DFT results

Formula & Symmetry & Case & Theory & Remark & Result \\
\hline
alpha-quartz silica & - & interstitial O neighboring an As dopant on a Si site, charge 0, spin 1/2, about C1 symmetry, nucleus: Si with 4 O at 1.61 Å, 3.25 Å from the atom with the most spin & r2SCAN on HSE06 geometries & - & net spin on the atom (in its Voronoi cell) 0.000 electrons \\
H-precovered GaN(000-1) & - & reaction H* + H* → H2(g) (recombinative desorption) at two neighbouring top atoms (N-H and N-H), H on three top atoms in four, 1.05 nm² cell & rev-vdW-DF2//r2SCAN+rVV10 & not checked against measurements & reaction energy (to the separated products) 4.78 eV \\
pristine am-InGaZnO4 surface & - & C atom (bonded to O and Co; C-O 1.14 Å, C-Co 1.76 Å; one of 5 alike) of intact adsorbed dicobalt hexacarbonyl tert-butylacetylene, coverage 0.86 per nm² & r2SCAN+rVV10 & one small patch, and a learned potential made the glass & height above the adsorbate-free surface's top heavy atom 2.1 Å \\
the gas-phase dissociative electron attachment e⁻ + GeF2(OH)2 → GeF(OH)2⁻ + F & - & - & B2GP-PLYP-D3(BJ)//ωB97X-D3(BJ) & not checked against measurements & thermochemical threshold energy at 0 K 2.56 eV \\
anatase TiO2(001) bearing 4.7 terminal OH groups per nm², after uptake of 6.2 HF per nm² & - & 1.28 nm² cell & r2SCAN+rVV10 & a rebuilt layer, which a real surface needn't reach; from a provisional projection & mean ICOHP of the intact back bonds to O before the modification (surface Ti bonded to 1 F of the added atoms) -4.72 eV; mean ICOHP of the intact back bonds to O after the modification (surface Ti bonded to 1 F of the added atoms) -4.42 eV \\
dissociation of adsorbed TiNBr into adsorbed TiN and Br on N/Ti-terminated TiN(100) & - & - & rev-vdW-DF2 & this method missed its lab check & activation barrier from the adsorbed reactant 1.04 eV \\
clean Si(001)-(2×1) surface & - & band of the bend of SiH bonded to C and two Si (mixed with the skeletal bend at C bonded to four Si; antisymmetric Si-C stretch of C bonded to four Si; the lower in wavenumber of 2 such; 2 modes per cell) at the reacting site after the step SiH2Cl2(g) → SiHCl2* + H* (at the two atoms of one dimer (bare Si and bare C)), 2.4 nm² cell & DFT (PBEsol) & not checked against measurements; the product may have lower forms; less sure, as it couples to atoms that were held & infrared intensity (per cell, field normal to the surface) 0.0 km/mol \\
diamond-cubic germanium & - & Fe at a substitutional site & r2SCAN with HSE06 band edges & a further charge may be stable; this method missed its lab check & highest stable charge 0.00 e \\
RhCp(CO)2 adsorbed on Rh(111) precovered with 5.1 O per nm² & - & 1.57 nm² cell & optB88-vdW//rev-vdW-DF2 & the same calculation in rev-vdW-DF2 missed its lab check on clean surfaces; it may split as it lands & change in adsorption energy from the clean surface (positive if weaker) 0.40 eV \\
the aqueous oxidation of the Ge-H bond of GeH(GeH3)2-H (a cluster model of germanium) by H2O2 & - & 3 further explicit waters, etchant at 1 mol/L, one-step oxidation & ωB97M-V/SMD//B3LYP-D4 & this method missed its lab check; probably too high, as this functional overestimates saddles with a long O-O bond & electronic energy of the transition state relative to the separated reactants (Ge-O forms, H-O forms, Ge-H breaks, O-O breaks and 4 H transfers) 116.4 kJ/mol \\
amorphous InGaZnO_x (In/Ga/Zn molar ratio 1/2/1) & - & O atom (neighbours Ga at 1.82 Å (which has 4 O), In at 2.06 Å (4 O), In at 2.24 Å (5 O); 3.21 Å from the defect) at an O vacancy (charge +2; the missing O was bonded to 2 Ga and 1 Zn; nearest metals Zn at 2.1 Å, Ga at 2.7 Å, Ga at 2.9 Å, Ga at 3.3 Å and Ga at 3.3 Å), 1 eV broadening, energy scale calibrated to ZnO's measured peak & r2SCAN with a full core hole & not checked against measurements; a learned potential made the glass; includes a lasting rearrangement of the glass & peak cross-section of the O K-edge absorption (1st of 4 peaks) 0.79 Mb; peak cross-section of the O K-edge absorption (2nd of 4 peaks) 0.80 Mb; peak cross-section of the O K-edge absorption (3rd of 4 peaks) 0.95 Mb; peak cross-section of the O K-edge absorption (4th of 4 peaks) 0.37 Mb \\
amorphous Si3N4 with 4.3×10¹⁴ cm⁻² NH2 and 4.3×10¹⁴ cm⁻² NH & - & (diethylamino)trimethylsilane adsorbed, 1.16 nm² cell & ωB97M-V//r2SCAN+rVV10 & not checked against measurements; one patch of a glass that a learned potential made; the slab has a lower form & molecular adsorption energy (negative if bound) -0.92 eV \\
WC (tungsten carbide) & P-6m2 & free-standing (11-20) slab, 0.73 nm thick,, 5 atomic layers & DFT (r2SCAN) & magnetic here, unlike the bulk, perhaps spuriously; functionals differ widely on its moments & largest atomic magnetic moment 0.13 μB; lowest atomic magnetic moment (negative if opposed to the largest) -0.04 μB; net sum of the atomic magnetic moments (per 10-atom cell) 0.14 μB \\
the gas-phase dissociative ionization e⁻ + BF3(NH3) → BF2(NH3)⁺ + F + 2 e⁻ & - & - & ωB97M-V//ωB97X-D3(BJ) & not checked against measurements; a structure keeps a stray imaginary mode & thermochemical threshold energy at 0 K 12.66 eV \\
scission of surface-bound CHCHO into surface-bound HCO and CH on Mo(111) & - & - & r2SCAN+rVV10//rev-vdW-DF2 & the same calculation in rev-vdW-DF2 missed its lab check & activation barrier from the adsorbed reactant 0.70 eV \\
pair of neutral Sb and Lu atoms in vacuum & - & lowest electronic state found, spin-unrestricted & scalar-relativistic CCSD(T) & unlike r2SCAN's & net number of unpaired spins (1.3 Å apart) 0.00; net number of unpaired spins (1.4 Å apart) 0.00 \\
electron-impact polar dissociation of AuCl gas to Cl⁻ + Au⁺ & - & - & r2SCAN-D4//ωB97X-D3(BJ) & not checked against measurements & thermochemical threshold energy at 0 K 9.08 eV \\
clean alpha-Al2O3 (0001) & - & ordered monolayer of the phosphonic acid C6H6F9O3P (R-PO(OH)2 → RPO3H* + H*, R = 1H,1H,2H,2H-perfluorohexyl, H* on a surface anion), 3.41 molecules per nm², 2 per cell & r2SCAN+rVV10 on rev-vdW-DF2 geometries & this kind of calculation missed its lab check; such changes were mostly too negative; protons moved, so the layer isn't quite the equation's product; includes a rearrangement of the surface & change in work function on coating (the step in the vacuum level, with no band bending) 2.16 eV \\
gas-phase reaction [Al(NEt2)3]2 → 2 Al(NEt2)3 & - & - & a collision-limit estimate on ωB97M-V//PBE0-D3(BJ) & not checked against measurements & log10 of an upper bound on the high-pressure rate constant in s⁻¹ (200 °C) 1.3; log10 of an upper bound on the high-pressure rate constant in s⁻¹ (300 °C) 4.9; log10 of an upper bound on the high-pressure rate constant in s⁻¹ (400 °C) 7.4 \\
clean β2(2×4)-reconstructed GaAs(001) & - & reaction GaCl3(g) → GaCl2* + Cl* (dissociative adsorption) at the two atoms of one dimer (bare As and bare As), the dimer is a top one, 2.55 nm² cell & HSE06-D3(BJ)//r2SCAN+rVV10 & r2SCAN+rVV10 missed its lab check on barriers & activation barrier (from the adsorbed state) 2.67 eV; transition-state energy (relative to the separated reactants) 0.81 eV; reverse barrier 1.88 eV \\
amorphous InGaZnO_x (In/Ga/Zn molar ratio 1/1/2) & - & Zn atom (bonded to 4 O; 3.39 Å from the defect) at an O vacancy holding one H (charge +1; as H on metal; the missing O was bonded to 1 In, 1 Ga and 2 Zn; nearest metals Zn at 2.0 Å, Zn at 2.0 Å, In at 2.2 Å, Ga at 2.5 Å and Zn at 3.4 Å) & DFT (r2SCAN) & such values missed their lab check; a learned potential made the glass & quadrupole coupling C_Q of ⁶⁷Zn -24.2 MHz; field-gradient asymmetry η 0.65 \\
bare Cu(111) & - & ordered monolayer of the carboxylic acid C3H6O2 (R-COOH → RCOO* + ½ H2, R = ethyl), 4.55 molecules per nm², 1 per cell & optB88-vdW on rev-vdW-DF2 geometries & this kind of calculation missed its lab check; such changes were mostly too negative; noisy by about 0.05 eV & change in work function on coating -1.02 eV \\
Ga(CH3N5)(OH)2(H2O)3⁺ (aq) & - & octahedral, singlet, ligand bound by 1 ring N, protonated at ring N; ligand, in any protonation state: 5-aminotetrazolate & B3LYP-D4/C-PCM with no outer waters & - & bond length from Ga to the ligand's ring N 2.069 Å; shortest bond length from Ga to hydroxide 1.862 Å; longest bond length from Ga to hydroxide 1.880 Å; shortest bond length from Ga to water 2.114 Å; longest bond length from Ga to water 2.205 Å \\
C2H2 adsorbed on Ru(0001) precovered with 3.9 O per nm² & - & 1.02 nm² cell & optB88-vdW//rev-vdW-DF2 & the same calculation in rev-vdW-DF2 missed its lab check on clean surfaces & adsorption energy (negative if bound) -2.47 eV; change in adsorption energy from the clean surface (positive if weaker) 0.53 eV \\
clean monoclinic ZrO2(-111) slab & - & C atom (bonded to O and Mo; one of 5 alike) of intact adsorbed Mo(CO)6, coverage 0.75 per nm² & HSE06 ΔSCF on r2SCAN+rVV10 geometries & not checked against measurements & core-level C 1s binding-energy shift (relative to C bonded to O and Mo in gaseous hexacarbonylmolybdenum) -1.34 eV \\
Ta(HBr)(NH)Br2(ads) on nitrogen-terminated ε-TaN(10-11) & - & - & rev-vdW-DF2 & some starts fell apart, so it may be short-lived & shortest bond from adsorbate Ta to surface N 2.13 Å; shortest bond from adsorbate Ta to surface Ta 2.80 Å; shortest bond from adsorbate Br to surface Ta 2.69 Å; shortest bond from adsorbate N to surface Ta 2.16 Å; longest Ta-Br bond length within the adsorbate 3.08 Å; Br-H bond length within the adsorbate 1.48 Å \\
(100) 180° domain wall in orthorhombic Pca21 HfO2 & - & with the tetragonal pattern reversed and the polar layers in register, strained across the polar axis by 0% along a and +1.5% along b & LDA on r2SCAN+rVV10 geometries & not checked against measurements & wall energy 293.7 mJ/m²; barrier for the whole wall to move one step (with oxygen crossing the cation plane) 22.4 mJ/m² \\
bare Co(0001) & - & H2O adsorbed on a full inhibitor layer of bis(dimethylamino)dimethylsilane (bound by SiMe2(NMe2)2 → SiC6H17N2* + ½ H2; 0.7 per nm²), 1.47 nm² cell, gas at 10 Pa & transition-state theory on optB88-vdW//r2SCAN+rVV10 & r2SCAN+rVV10 missed its lab check on layers' densities and losses & log10 of the equilibrium fractional coverage by the intact molecule, ignoring reactions (250 °C) -7.3 \\
sinoite (disilicon dinitride oxide) & - & H interstitial neighboring antisite O on the N sublattice, charge 0, C1 symmetry & HSE06 at r2SCAN's lattice & - & bond length H-Si (at the defect) 1.460 Å; mean distance from O to 2 Si neighbours (for the defect's O) 1.633 Å \\
isolated slab with 6 metal-atom layers built from bulk ferroelectric Pca21 Hf0.5Zr0.5O2 in the (001) orientation & - & polar axis c, Hf and Zr in alternate planes, 1×2 cell, with 3 × (OH⁻ added on the positive face and H⁺ added on the negative face) per 53 Å² cell & r2SCAN on r2SCAN+rVV10 geometries & not checked against measurements; includes the effect of the field from its faces' net charge & excess energy per surface area (mean of both faces, relative to the crystal and free H2O at 0 K) 0.809 J/m²; energy relative to the bulk monoclinic (P21/c) phase and free H2O at 0 K 277.9 meV per cation \\
reaction Ru(tmm)* → Ru* + tmm* on Al-terminated RuAl(100) & - & tmm: trimethylenemethane & rev-vdW-DF2 & - & Ru-C distance in the transition state (breaking bond) 3.27 Å; magnitude of the transition state's imaginary frequency (rigid slab) 75 cm-1; net Bader charge on the adsorbate in the transition state -2.78 e; zero-point correction to the forward barrier -0.07 eV \\
an O vacancy near the interface of GeO2 on Ge(001) & - & 4.9 Å into the amorphous GeO2 from interface 2, at a site bonded to 2 Ge & HISS & one site in one model; a metastable level in HSE06; not converged with the cell's size; the same calculation in HSE06 missed its lab check & transition level above valence band of Ge (+1/0) 0.22 eV \\